First-principles data

## w-AlN, substitutional Mn on the Al site (Mn_Al), charge 0, spin 2, about C3v symmetry, nucleus: Mn with 4 N at 1.91 to 1.99 Å, part of the defect and with the most spin
HSE06 results
remark: transition-metal guests' couplings missed their lab check; the orbital term is left out, and may be large
A_iso(⁵⁵Mn): -101 MHz
dipolar part T of the ⁵⁵Mn hyperfine interaction (A∥ = a_iso + 2T): -31.9 MHz

## wurtzite GaN in P6_3mc, Mn–Ca defect pair (Mn_Ga–Ca_Ga), charge 0, spin 3/2, about Cs symmetry, nucleus: Mn with 4 N at 1.77 to 1.93 Å, part of the defect and with the most spin
PBEsol on HSE06 geometries results
remark: transition-metal guests' couplings missed their lab check; the orbital term is left out, and may be large
A_iso(⁵⁵Mn): -79.3 MHz
dipolar part T of the ⁵⁵Mn hyperfine interaction (A∥ = a_iso + 2T): -40.9 MHz